Formula; Space group; Functional; Remark; Highest Γ-point phonon frequency [cm⁻¹]
HfZr2NbN4; P-6m2; DFT (r2SCAN); without LO-TO splitting; 652